DFT results

* ThMoB₄ in Cmmm, (010) facet, terminated by Th over 2 B: r²SCAN workfunction 2.95 eV
* Ca4YS5 in I4/mmm, (101) surface, ending in half a plane of S over Ca, S, Ca, S and Y: r²SCAN workfunction 2.75 eV
* CaNiGa₆ in P4/mmm, (001) facet, terminated by half a layer of Ca over Ga: r²SCAN workfunction 3.48 eV
* PrVGe₃ in P6₃/mmc, (0001) facet, terminated by PrGe₃ over V: r²SCAN workfunction 3.70 eV
* Sr₂Pt₂Ge in Fdd2, (010) facet, terminated by half a layer of Ge over Sr: r²SCAN workfunction 2.61 eV
* Sr₂PdAl in R3m, (0001) facet, terminated by Sr over PdAl: r2SCAN+rVV10 workfunction 2.83 eV
* CaMn8S16 in P-3m1, (0001) surface, ending in 4 S over 4 Mn: r2SCAN+rVV10 workfunction 5.59 eV
* MnPd₅S in P4/mmm, (001) facet, terminated by half a layer of S over 2 Pd: r²SCAN workfunction 5.31 eV
* Ba₄CaMg in P4/mmm, (101) facet, terminated by Ba over Ba: r²SCAN workfunction 2.45 eV
* tetragonal palladium(II) sulfide, (100) facet, terminated by 2 S over 3 Pd: r²SCAN workfunction 4.80 eV
* Hf₅TiN₆ in C2/m, (131) facet, terminated by Hf₅TiN₆ over Hf₅TiN₆: r²SCAN workfunction 2.17 eV
* LaRh2P2 in P4/nmm, (001) surface, ending in half a plane of P over 2 Rh: r²SCAN workfunction 4.79 eV
* La6PtSn2 in P-62m, (10-10) surface, ending in half a plane of La2Pt over La: r²SCAN workfunction 3.00 eV
* Sc3Mg3Rh2 in P-62m, (0001) surface, ending in 3 Sc over Mg3Rh2: r²SCAN workfunction 2.67 eV
* Sr2Ir4AlSi3 in P-4m2, (101) surface, ending in 2 Sr over IrSi: r²SCAN workfunction 1.89 eV
* MgHf₂In₃ in Cmmm, (001) facet, terminated by Hf₂In over MgIn₂: r²SCAN workfunction 4.26 eV